the aqueous cleavage of the Ga-Sb bond of GaCl2(H2O)-SbH2 (a cluster model of GaSb) by HBr (3 further explicit waters, etchant at 1 mol/L, its parts already together, a path on which the metal first binds the new group) was studied in r²SCAN-D4/SMD//B3LYP-D4 (remark: this method missed its lab check; a structure keeps a stray imaginary mode; includes the metal's uptake of water; the metal may hold too few waters), where its Gibbs energy of the reactant complex relative to the separated reactants (25 °C) equals 8.0 kJ/mol.

Within ωB97M-V/SMD//B3LYP-D4, the aqueous cleavage of the Si-N bond of SiCl(OH)2-NHSiH3 (a cluster model of nitride with leftover Cl) by HF (3 further explicit waters, etchant at 1 mol/L, associative path) (remark: this method missed its lab check) is found to have a Gibbs energy of the reactant complex relative to the separated reactants (25 °C) of 18.7 kJ/mol, a Gibbs energy of the first transition state relative to the separated reactants (Si-F forms and 2 H transfers, 25 °C) of 42.8 kJ/mol, a Gibbs energy of the first intermediate relative to the separated reactants (adduct, 25 °C) of 13.2 kJ/mol, a Gibbs energy of the second intermediate relative to the separated reactants (adduct, 25 °C) of -17.2 kJ/mol, a Gibbs energy of the third transition state relative to the separated reactants (Si-N breaks, 25 °C) of -3.1 kJ/mol and a Gibbs energy of the product complex relative to the separated reactants (25 °C) of -52.3 kJ/mol.

the aqueous cleavage of the Si-Cl bond of Si(OSiH3)(OH)2-Cl (a cluster model of SiO2 with leftover Cl) by HF (3 further explicit waters, etchant at 1 mol/L, associative path) was studied in DLPNO-CCSD(T)/CBS//B3LYP-D4 plus ωB97M-V/SMD solvation (remark: this method missed its lab check), where its Gibbs energy of the reactant complex relative to the separated reactants (25 °C) equals 28.6 kJ/mol, its Gibbs energy of the first transition state relative to the separated reactants (Si-F forms and 2 H transfers, 25 °C) equals 54.0 kJ/mol, its Gibbs energy of the intermediate relative to the separated reactants (adduct, 25 °C) equals 22.2 kJ/mol, its Gibbs energy of the second transition state relative to the separated reactants (Si-Cl breaks, 25 °C) equals 23.3 kJ/mol and its Gibbs energy of the product complex relative to the separated reactants (25 °C) equals -26.8 kJ/mol.

Ge-Ge scission by HF2⁻(aq) (Ge model cluster: GeH(OH)2-GeH3) (3 further explicit waters, etchant at 1 mol/L, associative path) was studied in PBE0-D3(BJ)/SMD//B3LYP-D4 (remark: this method missed its lab check), where its Gibbs energy of the reactant complex relative to the separated reactants (25 °C) equals 19.4 kJ/mol, its Gibbs energy of the first transition state relative to the separated reactants (Ge-F forms, 25 °C) equals 47.4 kJ/mol, its Gibbs energy of the first intermediate relative to the separated reactants (adduct, 25 °C) equals 40.9 kJ/mol, its Gibbs energy of the second transition state relative to the separated reactants (Ge-Ge breaks, 25 °C) equals 121.0 kJ/mol, its Gibbs energy of the second intermediate relative to the separated reactants (with the bond broken and a new group on the center, 25 °C) equals 114.0 kJ/mol and its Gibbs energy of the third transition state relative to the separated reactants (2 H transfers, 25 °C) equals 113.5 kJ/mol.

Within PBE0-D3(BJ)/SMD//B3LYP-D4, the aqueous oxidation of the Ge-Si bond of GeH2(SiH3)-SiH3 (a cluster model of SiGe) by HOCl (3 further explicit waters, etchant at 1 mol/L, one-step oxidation) (remark: this method missed its lab check) is found to have a Gibbs energy of the reactant complex relative to the separated reactants (25 °C) of 30.1 kJ/mol, a Gibbs energy of the transition state relative to the separated reactants (Ge-O forms, Si-O forms, Ge-Si breaks, O-Cl breaks and H transfer, 25 °C) of 86.5 kJ/mol and a Gibbs energy of the product complex relative to the separated reactants (25 °C) of -324.0 kJ/mol.

Si–H bond cleavage in SiF3-H by HF2⁻ in aqueous solution (3 further explicit waters, etchant at 1 mol/L, associative path) was studied in PBE0-D3(BJ)/SMD//B3LYP-D4 (remark: this method missed its lab check), where its Gibbs energy of the reactant complex relative to the separated reactants (25 °C) equals 32.4 kJ/mol, its Gibbs energy of the first intermediate relative to the separated reactants (adduct, 25 °C) equals -19.2 kJ/mol, its Gibbs energy of the second transition state relative to the separated reactants (Si-F forms and 2 H transfers, 25 °C) equals 4.8 kJ/mol, its Gibbs energy of the second intermediate relative to the separated reactants (adduct, 25 °C) equals -5.7 kJ/mol, its Gibbs energy of the third transition state relative to the separated reactants (Si-H breaks and H transfer, 25 °C) equals 4.0 kJ/mol and its Gibbs energy of the product complex relative to the separated reactants (25 °C) equals -118.2 kJ/mol.

hydrolysis of the Si–N bond in the silicon nitride cluster model Si(NH2)(OH)2-N(SiH3)2 by water in aqueous solution (3 further explicit waters, in pure water, associative path) was studied in LC-ωPBE-D3(BJ)/SMD//B3LYP-D4 (remark: this method missed its lab check), where its Gibbs energy of the reactant complex relative to the separated reactants (25 °C) equals 15.1 kJ/mol, its Gibbs energy of the first transition state relative to the separated reactants (Si-O forms and 2 H transfers, 25 °C) equals 54.1 kJ/mol, its Gibbs energy of the first intermediate relative to the separated reactants (adduct, 25 °C) equals 2.8 kJ/mol, its Gibbs energy of the second intermediate relative to the separated reactants (adduct, 25 °C) equals 56.3 kJ/mol and its Gibbs energy of the product complex relative to the separated reactants (25 °C) equals -31.0 kJ/mol.

Within PBE0-D3(BJ)/SMD//B3LYP-D4, the aqueous cleavage of the Si-O bond of Si(OH)2-O in the ring Si(OH)2O(SiH2O)4 (a cluster model of SiO2) by water (3 further explicit waters, in pure water, associative path) (remark: this method missed its lab check) is found to have a Gibbs energy of the reactant complex relative to the separated reactants (25 °C) of 3.5 kJ/mol, a Gibbs energy of the first transition state relative to the separated reactants (Si-O forms, 25 °C) of 53.4 kJ/mol, a Gibbs energy of the first intermediate relative to the separated reactants (adduct, 25 °C) of 50.7 kJ/mol, a Gibbs energy of the second intermediate relative to the separated reactants (adduct, 25 °C) of 77.6 kJ/mol, a Gibbs energy of the third intermediate relative to the separated reactants (adduct, 25 °C) of 73.2 kJ/mol and a Gibbs energy of the product complex relative to the separated reactants (25 °C) of 17.4 kJ/mol.

Ge–H oxidation in Ge(SiH3)3–H (SiGe model cluster) by HO2⁻(aq) (3 further explicit waters, etchant at 1 mol/L, one-step oxidation) was studied in r²SCAN-D4/SMD//B3LYP-D4 (remark: this method missed its lab check), where its Gibbs energy of the reactant complex relative to the separated reactants (25 °C) equals 24.8 kJ/mol, its Gibbs energy of the transition state relative to the separated reactants (Ge-O forms, H-O forms, Ge-H breaks and O-O breaks, 25 °C) equals 65.7 kJ/mol and its Gibbs energy of the product complex relative to the separated reactants (25 °C) equals -330.4 kJ/mol.

HF attack on Ge(GeH3)3–OH (molecular model of germanium) in water with cleavage of the Ge–O bond (3 further explicit waters, etchant at 1 mol/L, direct path with no adduct) was studied in ωB97M-V/SMD//B3LYP-D4 (remark: this method missed its lab check), where its Gibbs energy of the reactant complex relative to the separated reactants (25 °C) equals 13.4 kJ/mol, its Gibbs energy of the transition state relative to the separated reactants (Ge-F forms, Ge-O breaks and 4 H transfers, 25 °C) equals 74.5 kJ/mol and its Gibbs energy of the product complex relative to the separated reactants (25 °C) equals 5.9 kJ/mol.

Within DLPNO-CCSD(T)/CBS//B3LYP-D4 plus ωB97M-V/SMD solvation, germanium–hydrogen bond cleavage in GeF3-H by HF under aqueous conditions (3 further explicit waters, etchant at 1 mol/L, associative path) (remark: this method missed its lab check) is found to have a Gibbs energy of the reactant complex relative to the separated reactants (25 °C) of 33.2 kJ/mol, a Gibbs energy of the first intermediate relative to the separated reactants (adduct, 25 °C) of 23.5 kJ/mol, a Gibbs energy of the second transition state relative to the separated reactants (Ge-F forms and H transfer, 25 °C) of 65.5 kJ/mol, a Gibbs energy of the second intermediate relative to the separated reactants (adduct, 25 °C) of 34.4 kJ/mol, a Gibbs energy of the third transition state relative to the separated reactants (Ge-H breaks and H transfer, 25 °C) of 109.1 kJ/mol and a Gibbs energy of the product complex relative to the separated reactants (25 °C) of -8.1 kJ/mol.

Within ωB97M-V/C-PCM//B3LYP-D4, Si-H bond cleavage in Si(GeH3)2F-H (SiGe cluster model) by aqueous HF2⁻ (3 further explicit waters, etchant at 1 mol/L, associative path) (remark: this method missed its lab check) is found to have a Gibbs energy of the reactant complex relative to the separated reactants (25 °C) of 24.8 kJ/mol, a Gibbs energy of the first intermediate relative to the separated reactants (adduct, 25 °C) of 10.2 kJ/mol, a Gibbs energy of the second transition state relative to the separated reactants (Si-F forms and H transfer, 25 °C) of 50.6 kJ/mol, a Gibbs energy of the second intermediate relative to the separated reactants (adduct, 25 °C) of 47.5 kJ/mol, a Gibbs energy of the third transition state relative to the separated reactants (Si-H breaks and H transfer, 25 °C) of 56.9 kJ/mol and a Gibbs energy of the product complex relative to the separated reactants (25 °C) of -92.6 kJ/mol.

aqueous Si–N bond cleavage in Si(NH2)3-NHSiH3 (Si3N4 cluster model) by H2O with the assistance of NH3 (3 further explicit waters, etchant at 1 mol/L, associative path) was studied in ωB97M-V/C-PCM//B3LYP-D4 (remark: this method missed its lab check), where its Gibbs energy of the reactant complex relative to the separated reactants (25 °C) equals 29.9 kJ/mol, its Gibbs energy of the intermediate relative to the separated reactants (adduct, 25 °C) equals 76.0 kJ/mol, its Gibbs energy of the second transition state relative to the separated reactants (Si-N breaks and H transfer, 25 °C) equals 88.0 kJ/mol and its Gibbs energy of the product complex relative to the separated reactants (25 °C) equals -17.1 kJ/mol.

aqueous-phase scission of the silicon–tin bond in SiH3-SnH3 (a molecular model for SiGeSn) by the OH⁻ ion (3 further explicit waters, etchant at 1 mol/L, associative path) was studied in ωB97M-V/SMD//B3LYP-D4 (remark: this method missed its lab check), where its Gibbs energy of the reactant complex relative to the separated reactants (25 °C) equals 32.6 kJ/mol, its Gibbs energy of the first transition state relative to the separated reactants (Si-O forms, 25 °C) equals 52.7 kJ/mol, its Gibbs energy of the first intermediate relative to the separated reactants (adduct, 25 °C) equals 38.9 kJ/mol, its Gibbs energy of the second transition state relative to the separated reactants (Si-Sn breaks, 25 °C) equals 42.2 kJ/mol, its Gibbs energy of the second intermediate relative to the separated reactants (with the bond broken and a new group on the center, 25 °C) equals -25.4 kJ/mol and its Gibbs energy of the third transition state relative to the separated reactants (H transfer, 25 °C) equals 8.6 kJ/mol.

Within r²SCAN-D4/SMD//B3LYP-D4, the aqueous cleavage of the Ga-N bond of Ga(OH)2(H2O)-NHGa(OH)2(H2O) (a cluster model of GaN) by F⁻ (3 further explicit waters, etchant at 1 mol/L, a path on which the metal first binds the new group) (remark: this method missed its lab check; includes the metal's uptake of water; the metal may hold too few waters; forms with a further bridge, which can be much lower, were left out) is found to have a Gibbs energy of the reactant complex relative to the separated reactants (25 °C) of -5.7 kJ/mol, a Gibbs energy of the first transition state relative to the separated reactants (Ga-F forms, 25 °C) of 17.9 kJ/mol, a Gibbs energy of the intermediate relative to the separated reactants (with the bond whole and a new group other than water on the metal, 25 °C) of -19.6 kJ/mol, a Gibbs energy of the second transition state relative to the separated reactants (Ga-N breaks, 25 °C) of 30.3 kJ/mol and a Gibbs energy of the product complex relative to the separated reactants (25 °C) of -29.8 kJ/mol.

Within LC-ωPBE-D3(BJ)/SMD//B3LYP-D4, Si-O bond cleavage in Si(CH3)3-OSi(CH3)3 by OH⁻ in aqueous solution (3 further explicit waters, etchant at 1 mol/L, associative path) (remark: this method missed its lab check) is found to have a Gibbs energy of the reactant complex relative to the separated reactants (25 °C) of 34.5 kJ/mol, a Gibbs energy of the first transition state relative to the separated reactants (Si-O forms, 25 °C) of 88.4 kJ/mol, a Gibbs energy of the intermediate relative to the separated reactants (adduct, 25 °C) of 84.6 kJ/mol, a Gibbs energy of the second transition state relative to the separated reactants (Si-O breaks, 25 °C) of 93.4 kJ/mol and a Gibbs energy of the product complex relative to the separated reactants (25 °C) of 26.3 kJ/mol.